Simulation summary

Compound & Space group & Case & Theory & Remark & Result \\
\hline
tetragonal W$_8$V & I4/mmm & (110) face, 13.3 Å film & PBEsol & doubtful & D(E) averaged from about 0.2 eV below to about 0.2 eV above E$_F$ 0.612 states/eV per atom \\
ZrPtPdIn & F-43m & (110) surface, 6.9 Å film & HSE12+SOC & doubtful: it includes the strain energy of another functional's geometry & surface energy per unit area 1.46 J m-2 \\